DFT results

amorphous 3:1:1 indium-gallium-zinc oxide, In atom (bonded to 4 O; 2.95 Å from the defect) at interstitial H (charge -1; as H on metal; nearest metals In at 1.9 Å, In at 2.2 Å, Ga at 2.8 Å, Zn at 2.9 Å and In at 2.9 Å) by LAK on r2SCAN geometries (remark: such values missed their lab check, which had only other elements; a learned potential made the glass; usually not the lowest form at this charge) -> quadrupole coupling C_Q of ¹¹⁵In 202 MHz
non-crystalline In-Ga oxide of metal composition In:Ga = 2:1, In atom (bonded to 6 O at 2.14 to 2.35 Å), sample 8, generated by quenching, no defect introduced by r²SCAN (remark: such values missed their lab check, which had only other elements; a learned potential made the glass; the sign means little, as η is near 1) -> quadrupole coupling C_Q of ¹¹⁵In 175 MHz, field-gradient asymmetry η 0.99
non-crystalline In-Zn oxide of metal composition In:Zn = 2:1, In atom (bonded to 6 O; 2.69 Å from the defect) at interstitial H (charge -1; as a hydroxyl; nearest metals In at 2.4 Å, In at 2.7 Å, In at 2.7 Å, In at 2.8 Å and Zn at 2.8 Å) by r²SCAN (remark: such values missed their lab check, which had only other elements; a learned potential made the glass; the structure isn't a minimum in HSE06; it may ionize in a larger cell; metals trap two of the electrons, and in HSE06 such forms are almost never as stable as charge +1) -> quadrupole coupling C_Q of ¹¹⁵In -198 MHz, field-gradient asymmetry η 0.68
non-crystalline In-Zn oxide of metal composition In:Zn = 5:1, In atom (bonded to 6 O; 3.67 Å from the defect) at an O vacancy (charge +2; the missing O was bonded to 3 In; nearest metals In at 2.3 Å, In at 2.5 Å, In at 3.2 Å, In at 3.6 Å and In at 3.7 Å) by r²SCAN (remark: such values missed their lab check, which had only other elements; a learned potential made the glass; includes a lasting rearrangement of the glass) -> quadrupole coupling C_Q of ¹¹⁵In -276 MHz, field-gradient asymmetry η 0.71